When the gas-phase reaction W(C2Me2)(CO)5 → W(CO)5 + butyne (C2Me2: 2-butyne, butyne: 2-butyne) is calculated with ωB97M(2)//PBE0-D3(BJ) (remark: this method missed its lab check), the BDE_298 is 141.3 kJ/mol.
We ran CCSD(T)//PBE0-D3(BJ) on the gas-phase reaction MnCp(CO)2(PF3) → MnCp(CO)(PF3) + CO (remark: a ground state's spin is unsure) and found that its BDE_298 is 239.1 kJ/mol.
We ran PBE0-D3(BJ) on the gas-phase reaction Rh(hfac)(cod) → Rh(cod) + hfac (cod: 1,5-cyclooctadiene, hfac: hexafluoroacetylacetonato) (remark: not checked against measurements) and found that its BDE_298 is 451.9 kJ/mol and its molar reaction entropy Δ_rS_m at 298 K and 1 bar is 233 J/(mol K).
When the gas-phase reaction WH5 → WH4 + H is calculated with CCSD(T)//PBE0-D3(BJ) (remark: not checked against measurements), the BDE_298 is 232.8 kJ/mol.
We ran CCSD(T)//PBE0-D3(BJ) on the gas-phase reaction BCl3(py) → BCl3 + pyridine (py: pyridine) and found that its BDE_298 is 113.3 kJ/mol.
When the gas-phase reaction InF3(SMe2) → InF3 + Me2S is calculated with ωB97M-V//PBE0-D3(BJ) (remark: this method missed its lab check), the BDE_298 is 123.7 kJ/mol, the reaction Gibbs energy, Δ_rG, at T = 298 K and p = 1 bar is 82 kJ/mol, the reaction Gibbs energy, Δ_rG, at T = 500 K and p = 1 bar is 52 kJ/mol and the reaction Gibbs energy, Δ_rG, at T = 700 K and p = 1 bar is 23 kJ/mol.
We ran r²SCAN-D4//PBE0-D3(BJ) on the gas-phase reaction Rh(acac)(C2H4)2 → Rh(acac)(C2H4) + C2H4 (acac: acetylacetonato) (remark: not checked against measurements) and found that its BDE_298 is 190.0 kJ/mol.
When the gas-phase reaction ZnMe2(C2H4) → ZnMe2 + C2H4 is calculated with PBE0-D3(BJ) (remark: not checked against measurements; a ligand is only loosely held), the BDE_298 is 8.2 kJ/mol and the molar reaction entropy Δ_rS_m at 298 K and 1 bar is 94 J/(mol K).
When the gas-phase reaction TiCl3I → TiCl3 + I is calculated with ωB97M-V//PBE0-D3(BJ) (remark: unsure, as CCSD(T) disagrees), the BDE_298 is 190.4 kJ/mol, the reaction Gibbs energy, Δ_rG, at T = 298 K and p = 1 bar is 150 kJ/mol, the reaction Gibbs energy, Δ_rG, at T = 500 K and p = 1 bar is 123 kJ/mol and the reaction Gibbs energy, Δ_rG, at T = 700 K and p = 1 bar is 96 kJ/mol.
When the gas-phase reaction Ir(acac)(chd) → Ir(chd) + acac (acac: acetylacetonato, chd: 1,3-cyclohexadiene) is calculated with ωB97M(2)//PBE0-D3(BJ) (remark: not checked against measurements), the BDE_298 is 516.2 kJ/mol.
When the gas-phase reaction Hf(iBu)Cl3 → HfCl3 + iBu is calculated with ωB97M(2)//PBE0-D3(BJ) (remark: not checked against measurements), the BDE_298 is 315.7 kJ/mol.
We ran PBE0-D3(BJ) on the gas-phase reaction ScCl3(NH2Me) → ScCl3 + MeNH2 (remark: not checked against measurements) and found that its BDE_298 is 165.5 kJ/mol and its molar reaction entropy Δ_rS_m at 298 K and 1 bar is 149 J/(mol K).
When the gas-phase reaction P(NMe2)2 → P(NMe2) + NMe2 is calculated with PBE0-D3(BJ) (remark: not checked against measurements), the BDE_298 is 267.1 kJ/mol and the molar reaction entropy Δ_rS_m at 298 K and 1 bar is 165 J/(mol K).
We ran ωB97M(2)//PBE0-D3(BJ) on the gas-phase reaction Co(MeCp)(cod) → Co(MeCp) + cod (cod: 1,5-cyclooctadiene) (remark: not checked against measurements; far from the other functionals) and found that its BDE_298 is 454.2 kJ/mol.
When the gas-phase reaction V(NtBu)(NEt2)3 → V(NtBu)(NEt2)2 + NEt2 is calculated with r²SCAN-D4//PBE0-D3(BJ) (remark: not checked against measurements), the BDE_298 is 280.6 kJ/mol.
When the gas-phase reaction AsCl3 → AsCl2 + Cl is calculated with CCSD(T)//PBE0-D3(BJ), the BDE_298 is 297.3 kJ/mol.